According to DFT (r2SCAN), InNbTa (I4mm) has a density of states within about 0.2 eV of the Fermi level of 0.675 states/eV per atom and a mean Fermi velocity of 4.039 10⁵ m/s.
According to vdW-DF-cx, neutral interstitial potassium (K_i) in GeKRbZn (Amm2) (32 atoms/cell) has a calculated widest gap near the Fermi level of 0.372 eV and a calculated gap between filled and empty levels of 0.000 eV.
According to hybrid DFT (HSE06), Au substituting for Si in α-quartz SiO2 (P3221) (16.7% Au) has a calculated widest gap near the Fermi level of 2.617 eV, a calculated gap between filled and empty levels of 1.319 eV, a net spin moment of the cell of 1 μB and a largest spin moment on one atom of 0.292 μB. Experimentally, undoped SiO2 (quartz, P3121) has a band gap of 9.0 eV (approximate).
According to r²SCAN+SOC, As2P2Pd2Sr (Immm) (remark: doubtful: the cell and its end members may not have kept one structure) has an energy of mixing from SrPd2P4 and SrPd2As4 in the I4/mmm structure of 27.54 meV/atom.
At the DFT (r2SCAN) level, EuPPd (P63/mmc) shows a density of states within about 0.2 eV of the Fermi level of 1.478 states/eV per atom, a spin polarisation near the Fermi level of 85.40 % and a largest spin moment on one atom of 6.705 μB.
According to B1WC, a neutral sulfur-on-selenium antisite defect (SSe) (site 2 of 5) in Pt3S3Se5Ti (Cm) (24 atoms/cell) has a calculated widest gap near the Fermi level of 0.772 eV and a calculated gap between filled and empty levels of 0.772 eV.
According to rVV10, MoSe2Te2V (Pm) has a net moment of 0.1 μB per atom.
According to r²SCAN+rVV10, a neutral indium-on-aluminum antisite defect (InAl) in AlGa2InSb4 (P-4m2) (32 atoms per supercell, pure elements as reference) has a defect formation energy of 0.1 eV.
According to DFT-PBEsol, the (010) surface of HgMgSe2 (Cm) (thickness t = 8.6 Å) has a calculated smallest direct gap of 1.429 eV.
According to hybrid DFT (HSE06), Pb4STe3 (P4/mmm) has a volume of 33 Å³ per atom.
According to DFT-PBEsol, the (010) surface of BaIn (Cmcm) (thickness t = 12.4 Å) (remark: doubtful) has a density of states within about 0.2 eV of the Fermi level of 0.543 states/eV per atom.
At the DFT-PBEsol level, the (001) surface of InSnI3 (C2/m) (11.6 Å film) shows an ionization potential of 5.2 eV.